Computed values

aqueous C8H24O4Si4 (SMILES C[Si]1(C)O[Si](C)(C)O[Si:1](C)(C)[O:2][Si](C)(C)O1, between its mapped atoms), before any attack by ωB97M-V/SMD//B3LYP-D4 → Wiberg bond order between the central Si and the leaving O 0.72, IAO atomic charge at the Si centre 1.72 e, charge of the departing O atom in the intrinsic atomic orbital basis -1.00 e, HOMO level -10.013 eV, LUMO eigenvalue (state may have diffuse character) 0.887 eV
complexation reaction [CoF5(H2O)]²⁻ + F⁻ = [CoF6]³⁻ + H2O in water by ωB97M-V/SMD//B3LYP-D4 with 12 explicit outer waters (remark: this method missed its lab check; the method's mean absolute error on like measurements is 1.8 log units; a species may have a lower form) → log stability constant (log₁₀ K) at 25 °C -3.1, ΔG° of reaction at 25 °C 17.9 kJ mol⁻¹
amorphous indium zinc oxide with an atomic In:Zn ratio of 1:3, Zn atom (neighbours O at 1.90, 1.93 and 1.96 Å; nearest metal Zn at 2.83 Å; 2.27 Å from the defect) at an O vacancy (charge +2; the missing O was bonded to 1 In and 3 Zn; nearest metals Zn at 2.1 Å, In at 2.2 Å, Zn at 2.3 Å, Zn at 2.4 Å and In at 3.4 Å) by HSE06 ΔSCF on r2SCAN geometries (remark: not checked against measurements; a learned potential made the glass; includes a lasting rearrangement of the glass; without the cell's charged background, about 0.2 eV higher per unit of positive charge) → Zn 2p core-level shift (CLS) from the mean Zn binding energy in the pristine film 0.59 eV
unpassivated clean AlN(10-10) surface, reaction In (adatom) + Al (top layer) → In (top layer) + Al (adatom) (an adatom's exchange into the top layer), surface cell area 1.23 nm² by r2SCAN+rVV10 (remark: not checked against measurements) → E_rxn 2.21 eV
gold (Au) in Fm-3m, unsupported 2.38-nm-thick nanosheet with (111) faces, made, 10 atomic layers thick, [10-1] transport direction, T = 300 K by PBEsol + non-self-consistent spin-orbit coupling on rescaled r2SCAN geometries (remark: not checked against measurements) → Sharvin conductance per width GSh/W at a Fermi-level offset of -0.2 eV 27.5 G₀/nm, Sharvin conductance per width GSh/W at a Fermi-level offset of -0.1 eV 27.7 G₀/nm, Sharvin conductance per width GSh/W at a Fermi-level offset of +0.1 eV 28.3 G₀/nm, Sharvin conductance per width GSh/W at a Fermi-level offset of +0.2 eV 28.7 G₀/nm
β-phase Si3N4 (0001) surface with areal densities of 6.0 NH2/nm² and 6.0 NH/nm², band of the antisymmetric C-H stretch of CH3 bonded to N (the 3rd highest in wavenumber of 3 such; 4 modes per cell) at the reacting site after the step N-H* + HfCp(NMe2)3 → N-Hf(C5H5)(NMe2)2* + HNMe2, 1.5 nm² supercell by rev-vdW-DF2 (remark: the product may have lower forms) → ⟨d⟩ of the stretching bonds 1.111 angstrom
zinc-blende gallium arsenide in F-43m, Ga vacancy, charge -1, spin 1, about C3v symmetry, nucleus: As with 4 Ga at 2.45 to 2.47 Å, 4.12 Å from the atom with the most spin, mean of 3 alike by r2SCAN on HSE06 geometries (remark: probably depends on the cell's size) → CQ(⁷⁵As) 8.55 MHz, N↑ − N↓ in the atom's Voronoi cell 0.031 electrons
the reaction CH3CHCHC* → CH3CCHC* + H* on Ni/Si-terminated NiSi(111) by RPBE//rev-vdW-DF2 (remark: not checked against measurements) → energy of reaction with all species adsorbed separately -0.43 eV
Sc(CH3NC(CH3)NCH2)Cp2 adsorbed on Sc/Si-terminated ScSi(010) (axes c < a < b) by rev-vdW-DF2 (remark: the program warned about an electronic state) → largest C-N bond length inside the adsorbate 1.47 angstrom, largest Sc-C bond length inside the adsorbate 2.75 angstrom, longest intra-adsorbate C-C bond length 1.50 angstrom, intra-adsorbate Sc–H bond length 2.19 angstrom
gaseous C2H5Br⁻, doublet, in loosely held pieces, anion of: bromoethane by ωB97X-D3(BJ) → ZPVE 1.633 eV, lowest harmonic vibrational frequency 64 1/cm, highest harmonic frequency ω_max 3262 1/cm
the Σ67 (972)[-111] symmetric tilt grain boundary in fcc Cu by DFT (PBEsol) (remark: the same calculation in r2SCAN missed its lab check) → GBE (grain boundary energy) 0.940 J/m^2
an isolated pair of neutral Li and Ga atoms, lowest electronic state found, relative to the separate atoms by scalar-relativistic Hartree-Fock (remark: not checked against measurements) → interaction energy ΔE_int at 0.07 Å 11314.3 eV, interaction energy ΔE_int at 0.1 Å 6625.7 eV, interaction energy ΔE_int at 0.125 Å 4621.6 eV, interaction energy ΔE_int at 0.15 Å 3366.4 eV, interaction energy ΔE_int at 0.2 Å 1923.7 eV, interaction energy ΔE_int at 0.25 Å 1180.2 eV
the reaction MoOCl* → MoO* + Cl* on Mo/N-terminated β-Mo2N(001) by harmonic transition-state theory on rev-vdW-DF2 (remark: this method missed its lab check on barriers; the saddle has no imaginary mode on a rigid slab) → log10 kf(200 °C) in s⁻¹ 1.8, log10 kf(300 °C) in s⁻¹ 3.8, log10 kf(400 °C) in s⁻¹ 5.2, base-10 logarithm of the per-site reverse rate constant in s⁻¹ at 300 °C and unit coverages 11.2
reaction Cu(hfac)* + H* → Cu* + Hhfac* on Al-terminated θ-CuAl2(001), Hhfac: hexafluoroacetylacetone (enol), hfac: hexafluoroacetylacetonate by harmonic transition-state theory on RPBE//rev-vdW-DF2 (remark: a lower path, on which other bonds change too, may exist) → log₁₀(k1/s⁻¹), forward step, per site with θ = 1 for each adsorbed reactant, T = 200 °C -2.7, log₁₀(k1/s⁻¹), forward step, per site with θ = 1 for each adsorbed reactant, T = 300 °C 0.0, log₁₀(k1/s⁻¹), forward step, per site with θ = 1 for each adsorbed reactant, T = 400 °C 2.0
reaction Rh(acac)(CO)2* → Rh(CH3C(O)CHC(CH2)O)(CO)2* + H* on Rh(111), acac: acetylacetonate by optB88-vdW//rev-vdW-DF2 (remark: this method puts whole depositions too far uphill) → energy of reaction with all species adsorbed separately -0.37 eV
polar orthorhombic (Pca21) Hf0.5Zr0.5O2 with La on 6.25% of the cation sites and compensating vacancies on 1.56% of the O sites, (111) film at +1% biaxial strain, one quasi-random Hf15Zr15La2O63 cell, lowest unconstrained path found for polarization reversal in 32 formula units by HSE06 on r2SCAN+rVV10 geometries → computed electronic band gap (at the transition state) 5.29 eV